We ran optB88-vdW on calcium digermanide (I4/mmm) and found that its E<sub>form</sub> is -0.3 eV per atom.

When NaMgGe (P4/nmm) is calculated with PBE, the E<sub>form</sub> is -0.1 eV per atom.

We ran PBEsol on TaTiCo<sub>6</sub> (P-6m2) and found that its E<sub>form</sub> is -0.3 eV per atom.

When YPt5 (P6/mmm) is calculated with PBEsol, the E<sub>form</sub> is -0.7 eV per atom.